Computed values

Within LAK with a full core hole on r²SCAN geometries, an O atom (neighbours Ga at 1.90 Å (which has 6 O), In at 2.03 Å (4 O), In at 2.09 Å (6 O)) in amorphous InGaZnO₄ (a-InGaZnO₄) (defect-free, quenched sample 4, 1 eV broadening, energy scale calibrated to ZnO's measured peak) (remark: not checked against measurements; a learned potential made the glass) is found to have an O K-edge absorption cross section at the 1st of 3 peaks of 0.64 Mb, a σ_abs at O K-edge peak 2 of 3 of 0.92 Mb and a maximum cross-section of the 3rd of 3 peaks in the O K-edge absorption spectrum of 0.76 Mb.